Calculated properties

| Compound | Symmetry | Functional | Result |
|---|---|---|---|
| Pb2NiWO6 | Fm-3m | r2SCAN+U | splitting between the top valence band and the next same-spin band 0.09 eV |
| CdBeO2 | Pna2_1 | r2SCAN | first-neighbor distance r(Be–O) 1.64 Å; first-neighbor distance r(Cd–O) 2.19 Å |
| BaPbCl4 | P4/mmm | r2SCAN+rVV10 | E_hull 33 meV/atom; atomisation energy per atom 3.98 eV per atom; density ρ 4.47 g/cc; spin-orbit-corrected formation energy per atom -2.158 eV per atom |
| Li3Pb2PaS6 | C2/m | r2SCAN + spin-orbit coupling | spin-orbit-induced spin splitting in the valence band 0.00 meV; valence-band spin-splitting coefficient α 0.00 eV Å; spin-splitting energy ΔE (CB) 0.00 meV; spin-splitting coefficient α_CB 0.00 eV Å |
| Cu2AuSiSe4 | I-42m | r2SCAN | mean Bader atomic volume of copper 14.7 Å^3; mean Bader atomic volume of gold 25.4 Å^3; mean Bader atomic volume of silicon 9.4 Å^3; mean Bader atomic volume of selenium 27.3 Å^3 |
| C3H3KO3 | P2_1/c | r2SCAN+rVV10 | principal EFG component V_zz at the K site 1.92 ×10²¹ V/m²; EFG asymmetry parameter η at the K site 0.92; unsigned quadrupole coupling constant (QCC) of K 2.80 MHz; highest NQR transition frequency for K 1.59 MHz |
| NaUI4 | C2/m | r2SCAN+rVV10 | principal EFG component V_zz at the Na site 0.34 ×10²¹ V/m²; EFG asymmetry parameter η at the Na site 0.08; unsigned quadrupole coupling constant (QCC) of Na 0.849 MHz; highest NQR transition frequency for Na 0.425 MHz |
| W6Mo5Mn | P-1 | r2SCAN | mean Bader effective charge Q_B of W -0.12 e; mean Bader effective charge Q_B of Mo 0.08 e; mean Bader effective charge Q_B of Mn 0.31 e |
| Na2NpCl6 | P4_2/mnm | r2SCAN+rVV10 | V/N 27.5 Å³/atom |
| CdGaBrCl4 | C2/m | r2SCAN+rVV10 shifted to the HSE06 gap | n_b(589 nm) 1.66; refractive index at 589 nm at 24° to the c axis 1.69; 589 nm refractive index along an indicatrix axis inclined at 29° to a 1.72 |
| HfZr3Ge2C2 | P3m1 | r2SCAN | number of electrons in occupied 5d states per Hf atom 2.9; number of electrons in occupied 4d states per Zr atom 2.9; number of electrons in occupied 4s states per Ge atom 1.5; normalized first moment of the occupied Ge 4s projected density of states about E_F -8.67 eV; number of electrons in occupied 4p states per Ge atom 2.8; normalized first moment of the occupied Ge 4p projected density of states about E_F -2.76 eV |
| BaMgZn2Ga | Imm2 | r2SCAN | principal EFG component V_zz at the Ba site 6.84 ×10²¹ V/m²; EFG asymmetry parameter η at the Ba site 0.02; unsigned quadrupole coupling constant (QCC) of Ba 39.1 MHz; highest NQR transition frequency for Ba 19.5 MHz; principal EFG component V_zz at the Mg site 0.65 ×10²¹ V/m²; EFG asymmetry parameter η at the Mg site 0.73 |